Task: estimate the RPBE//r²SCAN+rVV10 result for the reaction Zn(acnac)* + F* + Hacnac(g) → Zn(acnac)2* + HF(g) (acnac = 4-iminopent-2-en-2-olate) at a top Zn atom (originally bonded to 5 F) on ZnF2(110) (1.65 nm² cell) (remark: not checked against measurements; a state may be metastable).
Answer: ΔE of ligand uptake 1.88 eV

Q: What does DFT-r2SCAN give for substitutional Si on the Hf site near the interface of orthorhombic Hf0.5Zr0.5O2(100) on amorphous SiO2 (layer: amorphous SiO2, distance from interface 1: 0.1 Å, bonded atoms: 6 O) (remark: one site in one model; a metastable level in HSE06; includes a wider rearrangement of the stack; not converged with the cell's size; the same calculation in HSE06 missed its lab check)?
A: The E(-1/-2) − Ev, orthorhombic Hf0.5Zr0.5O2 is 3.76 eV.

Task: estimate the r²SCAN with semicore states result for a Zn atom (bonded to 4 O at 1.87 to 2.04 Å) (the higher in coupling of 2 such) in amorphous In-Ga-Zn-O (In:Ga:Zn = 2:1:3) (pristine, quenched model 7) (remark: such values missed their lab check; a learned potential made the glass).
Answer: ⁶⁷Zn quadrupole coupling C_Q (eQV_zz/h) 20.9 MHz

Task: estimate the HSE06 ΔSCF on r²SCAN+rVV10 geometries result for an I atom (in GeI2; bonded to Ge; one of 2 alike) of the adsorbed product of the step O-H* + O-GeI3* → (O)2GeI2* + HI (earlier: GeI4 binds at O-H and loses I as HI) on a-SiO2 (4.1 OH/nm²) (adsorbed at an areal density of 0.69/nm²) (remark: its lab check passed, but had no case like this; one small patch, and a learned potential made the glass; the surface is metastable, as it has a lower form; the product may have lower forms).
Answer: EB(I 3d5/2) (adsorbate-free surface E_vac = 0, calibrated to one experimental line) 626.57 eV

Task: estimate the harmonic transition-state theory on r²SCAN+rVV10//rev-vdW-DF2 result for the reaction PF2* → PF* + F* on Pt(111) (remark: the same calculation in rev-vdW-DF2 missed its lab check on barriers).
Answer: decadic logarithm of the forward rate coefficient in s⁻¹ at 200 °C 0.9, decadic logarithm of the forward rate coefficient in s⁻¹ at 300 °C 3.0, decadic logarithm of the forward rate coefficient in s⁻¹ at 400 °C 4.4 and log10 of the reverse rate constant in s⁻¹ at 300 °C, per site at unit coverages 10.1

Task: estimate the rev-vdW-DF2 result for the reaction Al(N(CH3)2)2I* → Al(N(CH3)2)I* + N(CH3)2* on Al/Cu-terminated θ-CuAl2(101) (remark: this method puts whole depositions too far uphill).
Answer: reaction energy at infinite separation of the adsorbed species 0.10 eV

Task: estimate the HSE06 on r²SCAN geometries result for bulk AlN (P63mc) in which carbon occupies 6.25% of the aluminum positions (impurity density 3.0×10²¹ cm⁻³) (neutral dopant array, unrelaxed cell (undoped r2SCAN lattice), site symmetry m, SOC off) (remark: not checked against measurements).
Answer: computed center of gravity of the minority-spin in-gap impurity band relative to the valence-band maximum 0.67 eV, computed offset from the valence band maximum to the lower edge of the minority-spin in-gap dopant band 0.40 eV, computed highest energy of the dopant-induced gap band in the minority spin channel with respect to the VBM 0.81 eV, in-gap impurity band (IB) occupancy for minority spin 100 %, dopant (C) contribution to the spin-minority defect band in the gap 2 % and fraction of the minority-spin in-gap impurity band localized on the nearest neighbors of C 69 %

Q: What does PBEsol on HSE06 geometries give for the vacancy-As pair (V_Ga–As_Ga) in AsGa (charge 0, spin 1/2, about C1 symmetry, nucleus: As with 4 Ga at 2.45 to 2.47 Å, 4.05 Å from the atom with the most spin) (remark: probably depends on the cell's size; rough, as it's sensitive to the k-mesh)?
A: The quadrupole coupling constant e²qQ/h of ⁷⁵As is 7.17 MHz.

Q: What does DFT-HSE06 give for an interstitial Cr atom (Cr_i) in ordered Mg0.125Zn0.875Se [F-43m] (ordered alloy) (remark: a lower state may be missing; less sure for a partly filled d or f shell; the host's gap may be too narrow; this method missed its lab check)?
A: The (2+/+) thermodynamic transition level above the valence band edge is 0.93 eV and the (2+/+) thermodynamic transition level below the conduction band edge is 1.57 eV.

Task: estimate the r²SCAN+rVV10 result for the Ta-on-Hf, N-on-O substitutional pair at the (100)-oriented 180° wall in ferroelectric orthorhombic (Pca2₁) HfO2 (tetragonal order reversed, polar layers in registry, q = 0 e, defect sites (0, 0, 0) and (0.25, -0.25, 0.25) referred to the non-polar parent cell, O site with CN = 3, 1 defect / 51 Å² of wall).
Answer: minimum N bond length in the lower-energy domain 1.91 Å and Bader partial charge of the nitrogen atom in its preferred domain -1.61 e

Q: What does r²SCAN ΔSCF on r²SCAN+rVV10 geometries give for a surface O atom (bonded to 2 Hf, and to Hf of the adsorbate; 0.5 Å below the adsorbate-free surface's top heavy atom) beside reacted HfCl4 (split into Cl3Hf (on Hf and O) and Cl (on Hf)) on bare, unpassivated amorphous HfO2 (adsorbed at an areal density of 0.84/nm²) (remark: its lab check passed, but had no case like this; one small patch, and a learned potential made the glass; other products may be lower)?
A: The EB(O 1s) (adsorbate-free surface E_vac = 0, calibrated to one experimental line) is 536.00 eV, the O 1s BE shift from the substrate signal is 0.40 eV, the initial-state contribution to the substrate-referenced oxygen 1s binding-energy shift is 0.34 eV and the O 1s core-level shift from the substrate line (final-state part only) is 0.06 eV.

Task: estimate the HSE06 on r²SCAN+rVV10 geometries result for HfO2 (polar orthorhombic, No. 29) doped with La on 3.12% of cation sites and H on 1.56% of anion sites (zero external stress, one special quasi-random Hf31LaO63H cell, domain-wall-free switching with interchange of the spacer and polar layers) (remark: another path to the same state is lower).
Answer: computed VBM–CBM gap (at the transition state) 6.25 eV

Q: What does DFT-HSE06 give for Si-site Cu (Cu_Si) in sinoite (N2OSi2) (μ_tot(q = +1) = 4 μB, μ_tot(q = 0) = 3 μB) (remark: such energies were too low in their lab check)?
A: The vertical luminescence energy for conduction-band electron capture, initial defect charge +1 is 5.31 eV and the vertical absorption energy for exciting a valence band electron to the defect at charge +1 is 1.28 eV.

Q: What does r²SCAN-D4/SMD//B3LYP-D4 with no outer waters give for the aqueous conversion of [Mn(NO3)2(H2O)4] (pentagonal bipyramidal, sextet, ligand bound by 3 O) to [Mn(NO3)2(H2O)3] (pentagonal bipyramidal, sextet, ligand bound by 4 O) (balanced by liquid water; ligand, in any protonation state: nitrate) (remark: not checked against measurements)?
A: The change in standard Gibbs free energy at 25 °C is -2.6 kJ mol⁻¹.

Task: estimate the HISS result for Ge on Si's site next to interstitial Cu in diamond cubic Si [Fd-3m] (net spin 0 μB at charge +1 and 1 μB at charge 0) (remark: depends on the cell's size; such barriers missed their lab check, and real ones can be far lower).
Answer: non-radiative electron-capture barrier by Marcus theory, starting from charge state +1 0.18 eV

Task: estimate the DD-PBE0 on HSE06 geometries result for P on Si's site next to Ti on Si's site in β-Si3N4 [P63/m] (charge 0, spin 1/2, about C1 symmetry, nucleus: Ti with 4 N at 1.91 to 1.98 Å, part of the defect and with the most spin) (remark: not checked against measurements).
Answer: ⁴⁷Ti quadrupolar coupling constant 34.7 MHz

Task: estimate the r²SCAN on r²SCAN+rVV10 geometries result for a surface Ga atom (bonded to 3 N, and to Cl of the adsorbate; 0.1 Å below the adsorbate-free surface's top heavy atom; one of 2 alike) beside intact adsorbed HfCl4 on clean GaN(10-10) surface (adsorbed at an areal density of 1.01/nm²).
Answer: atoms-in-molecules (AIM) charge on Ga in the ground state 1.59 e and Bader atomic charge q(Ga) in the core-hole final state, hole charge counted 1.88 e

Q: What does harmonic transition-state theory on optB88-vdW//rev-vdW-DF2 give for Br transfer to the surface (MoBr4* → MoBr3* + Br*) on the Si-terminated (112) slab of tetragonal MoSi2 with a preadsorbed Cl layer of 8.1 atoms nm⁻² (A = 1.24 nm²) (remark: the same calculation in rev-vdW-DF2 missed its lab check on clean surfaces' barriers; the surface itself rearranges; the layer has a lower arrangement that the search missed; the saddle has no imaginary mode on a rigid slab; the layer rearranges into a higher form than its reference, and a lower one may exist; may include a further rebuilding of the surface; may be too fast, as any rise to the separated fragments isn't counted)?
A: The decadic logarithm of the forward rate coefficient in s⁻¹ at 200 °C is -5.6, the decadic logarithm of the forward rate coefficient in s⁻¹ at 300 °C is -2.9 and the decadic logarithm of the forward rate coefficient in s⁻¹ at 400 °C is -0.9.

Task: estimate the DFT-PBEsol result for diffusion of Hf along the Ru(0001)–TiN(111) coincidence boundary, TiN being Ti-terminated (domain-matched at 16:13 surface unit cells, 13.9° twist, TiN carrying strains of 0.3% and 0.3%) (remark: the same calculation in r2SCAN missed its lab check; an idealized interface).
Answer: Em(Hf_Ru–V_Ru) along [2-1-10] 2.72 eV and Em(Hf_Ru–V_Ru) along [01-10] 2.72 eV

Task: estimate the LAK ΔSCF on r²SCAN geometries result for an O atom (neighbours Zn at 1.95 Å (which has 4 O), Zn at 1.96 Å (4 O), Zn at 2.17 Å (5 O), In at 2.18 Å (6 O); 3.18 Å from the defect) at an O vacancy holding one H (charge +1; as H on metal; the missing O was bonded to 4 Zn; nearest metals Zn at 1.9 Å, Zn at 2.0 Å, Zn at 2.1 Å, Zn at 3.1 Å and Zn at 3.1 Å) in amorphous In-Zn mixed oxide with a molar In-to-Zn ratio of 1:5 (remark: not checked against measurements; a learned potential made the glass; without the cell's charged background, about 0.2 eV higher per unit of positive charge).
Answer: O 1s XPS binding energy shift vs. the mean over O atoms in the defect-free film -0.62 eV

Q: What does transition-state theory on HSE06//r²SCAN+rVV10 with r²SCAN+rVV10's prefactor give for Au₁ on hydroxylated α-Al2O3(0001) (15.3 bridging OH nm⁻²) (remark: the same calculation in r2SCAN+rVV10 missed its lab check on barriers)?
A: The k_hop,2 per path, second-easiest direction (T = 25 °C) is 530000 s⁻¹, the k_hop,2 per path, second-easiest direction (T = 100 °C) is 1.1e+07 s⁻¹, the k_hop,2 per path, second-easiest direction (T = 250 °C) is 3.8e+08 s⁻¹ and the k_hop,2 per path, second-easiest direction (T = 400 °C) is 2.7e+09 s⁻¹.

Q: What does PBE0-D3(BJ)//ωB97X-D3(BJ) give for the gas-phase dissociative ionization e⁻ + MnCp(CO)(PF3) → MnCp(CO) + PF3⁺ + 2 e⁻ (remark: not checked against measurements; a ground state's spin is unsure)?
A: The Eth (thermochemical, 0 K) is 12.05 eV.

Q: What does PBEsol (partly with r²SCAN force constants) + T-matrix and Boltzmann transport give for C-site Br (Br_C) in β-CSi (charge state +1, free-carrier scattering neglected, defect concentration 1 × 10²⁰ cm⁻³) (remark: the same calculation in r2SCAN missed its lab check on dopants that give free carriers; the defect's scattering is probably a little low; may not be converged in the phonon mesh; from a small supercell, whose images affect the defect strongly)?
A: The decrease in the lattice contribution to the thermal conductivity at room temperature is 62 % and the 300 K thermal resistivity rise due to defects is 3.4 m K/kW.

Q: What does DFT-r2SCAN give for an In atom (bonded to 5 O; to 6 O without the defect; 2.54 Å from the defect) at an O vacancy (charge +2; the missing O was bonded to 2 In and 1 Zn; nearest metals Zn at 2.3 Å, In at 2.5 Å, In at 2.9 Å, Zn at 3.2 Å and In at 3.2 Å) in amorphous In-Zn mixed oxide with a molar In-to-Zn ratio of 5:1 (remark: such values missed their lab check, which had only other elements; a learned potential made the glass; the sign means little, as η is near 1)?
A: The C_Q (e²qQ/h) of ¹¹⁵In is -231 MHz and the asymmetry parameter η of the electric field gradient tensor is 0.90.